## bare Ru(0001) slab, reaction Ru(acac)2(CO)2 → Ru(acac)2(CO)* + CO* (Ru(acac)2(CO)2 = bis(acetylacetonato)dicarbonylruthenium), 1.57 nm² surface unit cell, gas-phase pressure of 10 Pa
transition-state theory on optB88-vdW//r²SCAN+rVV10 results
remark: r2SCAN+rVV10 missed its lab check on sticking probabilities; the adsorbed molecule has a nearly broken bond; the product can fall back, so it assumes a further step that takes 1 s
log10 of the net rate per site in s⁻¹, ignoring competing reactions (150 °C): 0.7
log10 of the net rate per site in s⁻¹, ignoring competing reactions (250 °C): 0.8
log10 of the net rate per site in s⁻¹, ignoring competing reactions (350 °C): 0.9
log10 of the net rate per site in s⁻¹, ignoring competing reactions (450 °C): 0.9

## a-SiO₂ (4.1 OH/nm²), reaction O-H* + HfCl4 → O-HfCl3* + HCl at a full inhibitor layer of pivalic acid (bound by tBuCOOH + OH* → C5H9O2* + H2O; 2.8 per nm²), less one molecule per cell,, 1.45 nm² surface unit cell, gas-phase pressure of 10 Pa
transition-state theory on optB88-vdW//r²SCAN+rVV10 results
remark: not checked against measurements; one patch of a glass that a learned potential made; the slab has a lower form; with estimated vibrations
log10 of the net rate per site in s⁻¹, ignoring competing reactions (150 °C): 4.2
log10 of the net rate per site in s⁻¹, ignoring competing reactions (250 °C): 4.1
log10 of the net rate per site in s⁻¹, ignoring competing reactions (350 °C): 4.0

## a-Al₂O₃ (7.2 OH/nm²), reaction C11H19O2* + H* → Hthd at a full inhibitor layer of 2,2,6,6-tetramethyl-3,5-heptanedione (enol) (bound by Hthd + OH* → C11H19O2* + H2O; 1.8 per nm²), in-plane cell area 1.11 nm²
transition-state theory on rev-vdW-DF2//r²SCAN+rVV10 results
remark: r2SCAN+rVV10 missed its lab check on layers' densities and losses; crowded by its periodic images; one patch of a glass that a learned potential made; the slab has a lower form
log10 of the net rate per site in s⁻¹, ignoring competing reactions (150 °C): -11.5
log10 of the net rate per site in s⁻¹, ignoring competing reactions (250 °C): -5.7
log10 of the net rate per site in s⁻¹, ignoring competing reactions (350 °C): -1.8
log10 of the net rate per site in s⁻¹, ignoring competing reactions (450 °C): 1.0

## amorphous Si₃N₄ surface with 4.3 NH₂ nm⁻² and 4.3 NH nm⁻², reaction N-H* + Ru(EtCp)2 → N-Ru(EtCp)* + EtCpH (Ru(EtCp)2 = bis(ethylcyclopentadienyl)ruthenium) at a full inhibitor layer of butyltrihydroxysilane (bound by Si(nBu)(OH)3 + NH2* → SiC4H11O3* + NH3; 3.4 per nm²), 1.16 nm² surface unit cell, gas-phase pressure of 10 Pa
transition-state theory on HSE06-D3(BJ)//r²SCAN+rVV10 results
remark: not checked against measurements; from a constrained structure, not a true saddle; its edge-sharing tetrahedra may be unusually reactive; one patch of a glass that a learned potential made; the final products' energy is unknown; the slab has a lower form; with estimated vibrations
log10 of the net rate per site in s⁻¹, ignoring competing reactions (150 °C): -69.5
log10 of the net rate per site in s⁻¹, ignoring competing reactions (250 °C): -56.5
log10 of the net rate per site in s⁻¹, ignoring competing reactions (350 °C): -47.7

## bare W(110) slab, reaction Hf(NMe2)4 → C8H23HfN4* + H* (by C-H scission; Hf(NMe2)4 = tetrakis(dimethylamido)hafnium) at a full inhibitor layer of N,N-dimethylaniline (bound by PhNMe2 → C8H10N* + ½ H2; 2.0 per nm²), less one molecule per cell,, 1.48 nm² surface unit cell, gas-phase pressure of 10 Pa
transition-state theory on r²SCAN+rVV10 results
remark: not checked against measurements; assumes that the H is carried off; with estimated vibrations
log10 of the net rate per site in s⁻¹, ignoring competing reactions (150 °C): 4.0
log10 of the net rate per site in s⁻¹, ignoring competing reactions (250 °C): 2.5
log10 of the net rate per site in s⁻¹, ignoring competing reactions (350 °C): 1.0

## amorphous HfO2 with 6.7 OH per nm², reaction O-H* + Hf(NMe2)4 → O-Hf(NMe2)3* + HNMe2 (Hf(NMe2)4 = tetrakis(dimethylamido)hafnium) at a full inhibitor layer of iodoethane (bound by EtI → C2H5* + I*; 1.7 per nm²), 1.19 nm² cell, gas at 10 Pa
transition-state theory on rev-vdW-DF2//r²SCAN+rVV10 results
remark: not checked against measurements; crowded by its periodic images; one patch of a glass that a learned potential made; other bonds change too; with estimated vibrations
log10 of the net rate per site in s⁻¹, ignoring competing reactions (150 °C): 4.1
log10 of the net rate per site in s⁻¹, ignoring competing reactions (250 °C): 4.1
log10 of the net rate per site in s⁻¹, ignoring competing reactions (350 °C): 4.0

## bare Cu(111), reaction [C2H5O]* + Hf(MeCp)2Me(OMe) → Me* + [C2H5O]Hf(MeCp)2(OMe) (Hf(MeCp)2Me(OMe) = methoxo(methyl)bis(methylcyclopentadienyl)hafnium) at a full inhibitor layer of ethanol (bound by EtOH → C2H5O* + ½ H2; 4.7 per nm²), 1.48 nm² cell, gas at 10 Pa
transition-state theory on rev-vdW-DF2//r²SCAN+rVV10 results
remark: not checked against measurements; an unconfirmed saddle; the separated products may be too high; with estimated vibrations
log10 of the net rate per site in s⁻¹, ignoring competing reactions (150 °C): -13.1
log10 of the net rate per site in s⁻¹, ignoring competing reactions (250 °C): -11.0
log10 of the net rate per site in s⁻¹, ignoring competing reactions (350 °C): -9.6